Calculated properties

| Formula | Space group | System | Method | Remark | Result |
|---|---|---|---|---|---|
| polar orthorhombic ZrO<sub>2</sub> | - | Fe<sub>i</sub> | r2SCAN with HSE06 band edges | further charges may be stable | transition level above valence band (+4/+3) 1.15 eV; transition level below conduction band (+4/+3) 4.35 eV; transition level above valence band (+3/+2) 2.14 eV; transition level below conduction band (+3/+2) 3.35 eV; transition level above valence band (+2/+1) 2.87 eV; transition level below conduction band (+2/+1) 2.62 eV |
| Mg6GeO8 | Fm-3m | Ge vacancy | r2SCAN with HSE06 band edges | further charges may be stable | transition level above valence band (-3/-4) 4.53 eV; transition level below conduction band (-3/-4) 1.65 eV |
| trigonal InScCu<sub>2</sub>O<sub>4</sub> | P-3m1, trigonal | V<sub>In</sub> | hybrid DFT (HSE06) | - | transition level above valence band (-2/-3) 0.81 eV; transition level below conduction band (-2/-3) 1.30 eV |
| Ba2Sn3O8 | C2/m | O vacancy, site 8j at 0.09 0.22 0.89 | DD-RSH-CAM | further charges may be stable | transition level above valence band (+2/0) 3.64 eV; transition level below conduction band (+2/0) 1.88 eV |
| β-Mg<sub>2</sub>P<sub>2</sub>O<sub>7</sub> | - | Li<sub>i</sub> | hybrid DFT (HSE06) | further charges may be stable | transition level above valence band (+1/0) 6.29 eV; transition level below conduction band (+1/0) 1.21 eV |
| monoclinic Ca<sub>2</sub>Ba<sub>3</sub>Si<sub>2</sub>N<sub>6</sub> | C2/c, monoclinic | V<sub>Ca</sub> | hybrid DFT (HSE06) | - | transition level above valence band (-1/-2) 0.81 eV; transition level below conduction band (-1/-2) 1.83 eV |
| spinel Sn3N4 | Fd-3m | O on N's site | DD-RSH-CAM | - | transition level above valence band (+1/0) 1.66 eV; transition level below conduction band (+1/0) 0.00 eV |
| monoclinic BeAs<sub>2</sub> | C2/c, monoclinic | O<sub>As</sub>, at (0.17, 0.06, 0.93), Wyckoff 8f | DD-RSH-CAM | - | transition level above valence band (0/-1) 0.35 eV; transition level below conduction band (0/-1) 0.65 eV; transition level above valence band (-1/-2) 0.87 eV; transition level below conduction band (-1/-2) 0.13 eV |